Si2N2O in Cmc21, F_O-V_N, defect charge -1, electron spin 1/2, point symmetry ~C1 | DFT-HSE06 | net unpaired spin on all fluorine atoms combined 0.02 electrons | net unpaired spin on all nitrogen atoms combined 0.20 electrons | net unpaired spin on all oxygen atoms combined 0.04 electrons | net unpaired spin on all silicon atoms combined 0.74 electrons
monoclinic HfO2, N_O-F_i, q = -1, S = 1/2, 3-fold coordinated O site with a mean Hf–O distance of 2.08 Å, approximate C1 symmetry | DD-PBE0 on HSE06 geometries (remark: this charge is never the stable one) | net unpaired spin on all fluorine atoms combined 0.08 electrons | net unpaired spin on all hafnium atoms combined 0.01 electrons | net unpaired spin on all nitrogen atoms combined 0.79 electrons | net unpaired spin on all oxygen atoms combined 0.12 electrons
alpha-quartz SiO2 in P3221, F on O's site next to a vacancy of Si, charge 0, spin 1/2, about C1 symmetry | DD-PBE0 on HSE06 geometries | net unpaired spin on all fluorine atoms combined 0.00 electrons | net unpaired spin on all oxygen atoms combined 1.00 electrons | net unpaired spin on all silicon atoms combined 0.00 electrons